First-principles data

r2SCAN+rVV10 shifted to the HSE06 gap predicts that BeBr2·H2O (space group Cmc21) has a refractive index at long wavelengths of 1.71, an electronic permittivity of 2.93, a refractive index at 589 nm of 1.74, a birefringence at long wavelengths of 0.096, a birefringence at 589 nm of 0.100 and a Abbe number of 44.
r2SCAN predicts that Ni4Pt3V (space group I4/mmm) has a states at the Fermi level per eV per atom of its element (V 3d) of 1.44, a states at the Fermi level per eV per atom of its element (Ni 3d) of 0.69 and a states at the Fermi level per eV per atom of its element (Pt 5d) of 0.46.
r2SCAN predicts that AuC2Ta4Zn (space group P-6m2) has a states at the Fermi level per eV per atom of its element (Ta 5d) of 0.70, a states at the Fermi level per eV per atom of its element (Au 5d) of 0.19, a states at the Fermi level per eV per atom of its element (Zn 3d) of 0.022 and a states at the Fermi level per eV per atom of its element (C 2p) of 0.087.
r2SCAN predicts that As2HfNbTe2 (space group Imm2) has an energy of formation of -0.71 eV per atom.
r2SCAN predicts that Cu2IrNa3O6 (space group C2/m) has a mean electron mass of 0.95 electron masses.
r2SCAN+rVV10 gives Cs2HgS8U3 (space group Cm) a states at the Fermi level per eV per atom of its element (Hg 5d) of 0.00, a states at the Fermi level per eV per atom of its element (U 6d) of 0.036, a states at the Fermi level per eV per atom of its element (U 5f) of 0.57 and a states at the Fermi level per eV per atom of its element (S 3p) of 0.016.
r2SCAN predicts that SnW2O8 (space group P2/c) has an energy of formation of -2.12 eV per atom.
r2SCAN+rVV10 predicts that Ba2Te5UZn (space group Cmc21) has a nearest neighbours (Zn–Te) of 2.58 Å, a nearest neighbours (U–Te) of 3.01 Å and a nearest neighbours (Ba–Te) of 3.40 Å.
r2SCAN predicts that Ca2LaPt9 (space group R-3m) has an interband ε2 (3 eV) of 13 and an interband ε2 (5 eV) of 6.3.
r2SCAN predicts that AuCu2Ni (space group I4/mmm) has a quadrupole coupling size (Cu) of 4.94 MHz and a highest NQR line (Cu) of 2.47 MHz.
r2SCAN gives AuCu15Pt4 (space group P4/mmm) a plasma frequency of 6.16 eV, a rms Fermi velocity of 7.70 ×10⁵ m/s, a resistivity times mean free path of 10.8 ×10⁻¹⁶ Ω m², a lowest plasma frequency of 5.96 eV, a highest plasma frequency of 6.25 eV and a resistivity times mean free path along best axis of 10.4 ×10⁻¹⁶ Ω m².
r2SCAN gives Sc5AgIn4 (space group P4/mmm) a mean interband ε2 from 800 to 2500 nm of 32.
r2SCAN+rVV10 shifted to the HSE06 gap gives AgAt4Ga (space group I-4) a refractive index at long wavelengths of 2.35, an electronic permittivity of 5.55, a refractive index at 589 nm of 2.61, a birefringence at long wavelengths of 0.001, a birefringence at 589 nm of 0.038 and an onset of direct absorption at 1 per μm of 2.32 eV.
r2SCAN gives LaRu2Sb2 (space group P4/nmm) a mean Bader basin volume (La) of 22.1 Å³, a mean Bader basin volume (Ru) of 21.0 Å³ and a mean Bader basin volume (Sb) of 22.0 Å³.
r2SCAN predicts that Ag4CuPd5 (space group P4/mmm) has a plasma frequency of 6.70 eV, a rms Fermi velocity of 8.23 ×10⁵ m/s, a resistivity times mean free path of 9.77 ×10⁻¹⁶ Ω m², a lowest plasma frequency of 6.01 eV, a highest plasma frequency of 7.02 eV and a resistivity times mean free path along best axis of 8.39 ×10⁻¹⁶ Ω m².
r2SCAN+rVV10 predicts that KCuP2Se5 (space group P21/c) has a mean electron mass of 1.60 electron masses.
r2SCAN gives Sc2W2C3 (space group C2/m) an interband ε2 (0.5 eV) of 36, an interband ε2 (0.75 eV) of 42, an interband ε2 (1 eV) of 37, an interband ε2 (1.25 eV) of 25, an interband ε2 (1.5 eV) of 20 and an interband ε2 (2 eV) of 15.
r2SCAN+rVV10 predicts that C10H16O5 (space group P-1) has a mean Bader basin volume (C) of 7.2 Å³, a mean Bader basin volume (H) of 6.0 Å³ and a mean Bader basin volume (O) of 16.0 Å³.
r2SCAN predicts that AlFe2GaIr2Ti2 (space group P-4m2) has a mean Bader basin volume (Ti) of 8.6 Å³, a mean Bader basin volume (Fe) of 13.2 Å³, a mean Bader basin volume (Ir) of 22.7 Å³, a mean Bader basin volume (Ga) of 11.4 Å³ and a mean Bader basin volume (Al) of 5.0 Å³.
r2SCAN+rVV10 predicts that C4H10I3NZr (space group P-1) has a quadrupole coupling size (Zr) of 44.6 MHz and a highest NQR line (Zr) of 12.4 MHz.
r2SCAN predicts that Ba3Ir2Zn7 (space group I4/mmm) has a bulk modulus of 49 GPa.
r2SCAN predicts that Co2In5Mg (space group P42/m) has a states at the Fermi level of 0.12 per eV per atom.
r2SCAN gives SrPdZn2Ge (space group Imm2) a states at the Fermi level per eV per atom of its element (Sr 4d) of 0.53, a states at the Fermi level per eV per atom of its element (Pd 4d) of 0.28, a states at the Fermi level per eV per atom of its element (Zn 3d) of 0.011, a states at the Fermi level per eV per atom of its element (Ge 4s) of 0.042 and a states at the Fermi level per eV per atom of its element (Ge 4p) of 0.60.
r2SCAN+U+rVV10 shifted to the HSE06 gap gives Co2MnO6 (space group P-1) a refractive index at 589 nm (at 35° from b) of 2.48, a refractive index at 589 nm (at 46° from c) of 3.31 and a refractive index at 589 nm (at 26° from a) of 3.33.
r2SCAN gives Al3CrTi4 (space group P4/mmm) a bulk modulus of 124 GPa.
r2SCAN predicts that CuH6O6Ra2 (space group P21/c) has a net moment of 0.07 μB per atom.
r2SCAN predicts that BiPd5Te (space group P4/mmm) has an absorption of a small sphere in water (400 to 700 nm) of 21 μm²/μm³ and an absorption of a small sphere in water (700 to 1350 nm) of 6.1 μm²/μm³.
r2SCAN predicts that Ge2PdSn3Sr3 (space group P-62m) has an energy of formation of -0.64 eV per atom.
r2SCAN gives La3Pt8Sn (space group R3m) a nearest neighbours (Pt–Pt) of 2.72 Å, a nearest neighbours (Pt–Sn) of 2.81 Å and a nearest neighbours (La–Pt) of 3.05 Å.
r2SCAN predicts that EuCoOSe (space group P63mc) has a field gradient Vzz (Co) of 1.87 ×10²¹ V/m², a field gradient's asymmetry (Co) of 0.00, a quadrupole coupling size (Co) of 19.0 MHz, a highest NQR line (Co) of 4.07 MHz, a field gradient Vzz (O) of 3.06 ×10²¹ V/m² and a field gradient's asymmetry (O) of 0.00.
r2SCAN gives Ga8Y2Zn (space group P4/mmm) a unscreened plasma energy of free electrons of 5.77 eV, a least unscreened plasma energy over polarisations of 5.03 eV, a lowest plasmon of 14.00 eV, a plasmonic quality −ε1/ε2 at 633 nm of 0.52, a sunlight absorbed by an opaque piece of 25 % and a daylight through a 10 nm film of 13 %.
r2SCAN+U predicts that Co3O12ScSr6 (space group P1) has an electron density of states mass of 18 m_e, an effective density of conduction states at 300 K of 1.9e+21 per cm³, a distance to the next conduction band of its spin of 0.36 eV, a hole mass of 11 m_e, a hole density of states mass of 6.9 m_e and an effective density of valence states at 300 K of 4.5e+20 per cm³.